Computed values

formula; symmetry; case; theory; remark; result
Fe2PtNi; I-4m2; (100) surface, 3.7 Å film; vdW-DF2; -; magnetic moment 1.79 μB/atom
Al2Pt5Y(100); #139; d_slab = 10.2 Å; HSE; -; work function 4.54 eV
SSc8; #189; -; GGA-PBEsol; -; density of states within about 0.4 eV of the Fermi level 1.208 states/eV per atom
STeW; #1; As(Te) (site 1 of 4), 1/8 substitution; DFT-LDA; -; "calculated widest gap near the Fermi level 0.511 eV; calculated gap between filled and empty levels 0.000 eV"
Ca6Mg5Al; C2/m; neutral Ca vacancy (next to 2 Al, 6 Ca and 6 Mg), 24-atom cell, from the pure elements; r²SCAN; -; formation energy 1.17 eV
InSn2Te3(11-20); #164; d_slab = 8.8 Å; GGA-PBEsol; -; work function 4.42 eV
Ge2Hf3Ni2Si2; #8; -; AM05; doubtful: it includes the strain energy of another functional's geometry; formation energy -0.75 eV/atom
GePtSiZr2; #12; -; PET-OMat-S (machine-learned potential); -; elastic Debye temperature 347.3 K
Cu5Sc; #191; Ag(Cu) (6-fold site), 1/30 substitution; HISS; -; density of states within about 0.4 eV of the Fermi level 0.370 states/eV per atom
Cs3K2LiBi2; R-3m; -; rev-vdW-DF2; -; bulk modulus 11 GPa
AgBrO2Sr2(11-20); #166; d_slab = 8.0 Å; r²SCAN; -; calculated band gap 2.59 eV
β-diniobium carbide; -; La(Nb), 1/18 substitution; HSE; -; density of states within about 0.4 eV of the Fermi level 0.414 states/eV per atom